Within HSE06, an O vacancy with 2 N in place of 2 O beside it near the interface of amorphous La$_{2}$O$_{3}$ on amorphous SiO$_{2}$ (a-La$_{2}$O$_{3}$ side of interface 1, d = 1.8 Å) (remark: one site in one model; this method missed its lab check) is found to have an isotropic HFCC (139La) of the atom with the largest spin population, charge state -1 of 405.9 MHz. adsorption of OH on fluorinated wurtzite ZnO(0001) carrying 5.6 bridging F per square nanometre (molecular adsorbate, areal density 0.92 nm⁻²) was studied in r²SCAN+rVV10 (remark: not checked against measurements; the program warned about an electronic state; a self-trapped state could be lower; the gap nearly closes, so it's sensitive to the cell and method; the slab has an unscreened polarization field), where its adsorption energy (negative if bound) equals -1.87 eV. The etch step (*Ge)3GeH + I(g) → (*Ge)3Ge• + HI(g) (I• taking H) on hydrogen-terminated germanium (111) with one Ge-H bond per top-layer atom (in-plane cell area of 1.25 nm²) was studied in r²SCAN+rVV10 (remark: this method missed its lab check on barriers; a barrierless path may exist; a lower path may exist; no saddle was found; semilocal DFT tends to lower or remove radicals' barriers), where its intrinsic activation barrier (referenced to the adsorbed reactants) equals 0.42 eV. Within r2SCAN, an In atom (with a share of the trapped electrons; neighbours O at 2.09, 2.11, 2.25 and 2.33 Å; nearest metal Ga at 2.63 Å; 2.56 Å from the defect) at interstitial H (charge -1; as a hydroxyl; nearest metals Ga at 2.4 Å, In at 2.6 Å, Ga at 2.6 Å, Ga at 2.9 Å and In at 3.2 Å) in amorphous In-Ga mixed oxide with a molar In-to-Ga ratio of 1:5 (remark: a learned potential made the glass; metals trap two of the electrons, and in HSE06 such forms are almost never as stable as charge +1; includes a lasting rearrangement of the glass) is found to have a number of s electrons gained within the atom's sphere on introducing the defect of 0.10. aqueous [Ce(NO2)(H2O)7]²⁺ (capped square antiprismatic, doublet, ligand bound by 2 O; ligand, in any protonation state: nitrite) was studied in B3LYP-D4/C-PCM with 12 explicit outer waters, where its mean cerium–ligand oxygen bond length equals 2.767 angstrom, its mean bond length ⟨Ce–O$_{w}$⟩ equals 2.586 angstrom, its number of solute–H···OH₂ hydrogen bonds to the outer waters equals 12 and its number of H-bonds accepted by the solute from the outer waters equals 5. gaseous ScCl3(PMe3)⁻ (doublet, anion of: trichloro(trimethylphosphine)scandium) was studied in ωB97X-D3(BJ), where its ZPVE equals 3.209 eV. An O atom (bonded to 1 In, 1 Ga and 2 Zn at 1.98 to 2.28 Å) in amorphous In-Ga-Zn oxide (In:Ga:Zn = 2:1:3) (defect-free, quenched sample 6) was studied in r²SCAN with semicore states (remark: such values missed their lab check; a learned potential made the glass), where its C_Q(¹⁷O) equals 2.16 MHz. Pd on Si's site in zinc-blende SiGe [F-43m] (an ordered alloy, charge -1, spin 1/2, about C1 symmetry, nucleus: Pd with 4 Ge at 2.39 to 2.42 Å, part of the defect and with the most spin) was studied in DD-PBE0 on HSE06 geometries (remark: not the lowest state that a search found; the ground state is unsure; sensitive to the k-mesh), where its atomic spin population (Voronoi partitioning) equals 0.215 electrons.